Calculations on the W<sub>Hf</sub>–O<sub>i</sub> center in monoclinic hafnium oxide [P2<sub>1</sub>/c] (charge +1, spin 1/2, about C1 symmetry, nucleus: Hf with 7 O at 2.05 to 2.27 Å, 3.05 Å from the atom with the most spin) with r2SCAN on HSE06 geometries (remark: this charge is never the stable one; the isotropic part lacks core polarization) yield an isotropic hyperfine coupling constant of ¹⁷⁷Hf of -10.6 MHz and a ¹⁷⁷Hf anisotropic hyperfine parameter b (A∥ = a + 2b) of -0.36 MHz.